Simulation summary

Tl₂SeBr₂Cl₄(1 0 1) slab in I4/m, No. 87 by r²SCAN → E_surf 0.07 J m-2
RbTl₂Sn₂(1 0 3) slab in I4/mmm, No. 139 by r²SCAN+rVV10 → E_surf 0.49 J m-2
luzonite-type In₀.₂₅Ga₀.₇₅P(1 1 0) slab by r²SCAN+rVV10 → E_surf 0.97 J m-2
LiNb₁₀O₁₈(0 1 1) slab in P2₁/c, No. 14 by r²SCAN → E_surf 0.96 J m-2
Zr₄SiC₂(1 3 1) slab in Cmcm, No. 63 by r²SCAN → E_surf 2.00 J m-2
Ti4Al in Imma, (121) surface by r²SCAN → E_surf 1.98 J m-2
SmCuSb₂(1 0 3) slab in P4/nmm, No. 129 by GGA-PBEsol → E_surf 0.90 J m-2
BaZr₂O₅(0 1 0) slab in Cmcm, No. 63 by r²SCAN → E_surf 0.83 J m-2
BaIn₂As₂(0 0 1) slab in P2/m, No. 10 by r²SCAN → E_surf 0.43 J m-2
Ni₂GaS₃(1 0 1) slab in Cc, No. 9, nonmagnetic calculation by GGA-PBEsol → E_surf 0.56 J m-2
MgAg₃Sn(0 1 0) slab in P2₁/m, No. 11 by r²SCAN → E_surf 0.68 J m-2
HfZr2Si2 in P4/mbm, (301) surface by r²SCAN → E_surf 2.22 J m-2
LaCuAl6 in P4/mmm, (100) surface by r²SCAN → E_surf 1.06 J m-2
Zr₃Te(1 0 1) slab in I4̄, No. 82 by r²SCAN → E_surf 1.27 J m-2
Sc₆Te₂S(1 3 1̄) slab in P2₁/c, No. 14 by r²SCAN → E_surf 0.99 J m-2
La3GaO6 in Cmc21, (131) surface by r²SCAN → E_surf 1.09 J m-2
Sc5Ge2 in C2/c, (31-1) surface by r²SCAN → E_surf 1.37 J m-2
Ti₄TaC₄(0 0 1) slab in C2/m, No. 12 by r²SCAN → E_surf 2.43 J m-2
Ca₃CdO₄(0 0 1) slab in Pmmn, No. 59 by r²SCAN+rVV10 → E_surf 0.96 J m-2
Sm3CuSiS7 in P63, (10-11) surface by r²SCAN+rVV10 → E_surf 0.97 J m-2
RbK₂Ag₃P₂(0001) slab in R3̄m, No. 166 by r²SCAN+rVV10 → E_surf 0.40 J m-2
ordered Ga₀.₂₅Al₀.₇₅(1 1 1) slab in Pm3̄m, No. 221 by r²SCAN+rVV10 → E_surf 0.92 J m-2
Nb₄CrSi₃(1 0 0) slab in I4/mcm, No. 140, nonmagnetic calculation by GGA-PBEsol → E_surf 2.80 J m-2
CsNO3 in Pmmn, (121) surface by r²SCAN+rVV10 → E_surf 0.28 J m-2